Computed values

| Crystal | Functional | Nearest-neighbor Re distance at the saddle point of the minimum-barrier hop [Å] | Height above the topmost atom of the clean surface at the saddle point of the lowest-barrier hop [Å] | Bader charge at the saddle point for the most favorable hop [e] | Magnitude of the Hirshfeld atomic spin population N↑ − N↓ of the adatom at the easiest hop's saddle point [μB] |
|---|---|---|---|---|---|
| a single Ag adatom on Re(0001) | r²SCAN+rVV10 | 2.71 | 2.32 | 0.01 | 0.00 |